r2SCAN predicts that a silicon dangling bond with three silicon neighbors after oxygen addition, close to the interface of HfSiO$_4$ with Si(001) (interface 2 (lower Si(001) face in contact with HfSiO$_4$), 0.6 Å into the Si) (remark: one site in one model; the site was built around H, so may be tight; a lower structure may be missing; the defect moves or rebonds away from this site; not checked against measurements) has an energy required to remove the O atom to a free neutral atom at fixed defect charge 0 of 4.93 eV. HSE06 gives a V_N–O complex near the Si$_3$N$_4$/polar GaN interface (1.4 Å into the GaN from its (0001) gallium-face interface with Si$_3$N$_4$ (interface 1)) (remark: one site in one model; a lower state of another sort isn't counted; not checked against measurements) an energy required to remove the O atom to a free neutral atom at fixed defect charge -1 of 6.43 eV and an oxygen binding energy referenced to the isolated atom in the n-type limit (Fermi energy at the CBM of GaN, positive if favorable) of 7.58 eV.